First-principles data

Task: estimate the r²SCAN result for grain-boundary diffusion of Hf along the (11$\bar{2}$2)[1$\bar{1}$00] symmetric tilt boundary of hcp Ru (remark: this method missed its lab check).
Answer: energy difference between substitutional Hf and the most stable state of Hf there 0.00 eV and relative stability of the Hf_Ru–V_Ru pair (energy above the most stable Hf state there) 1.73 eV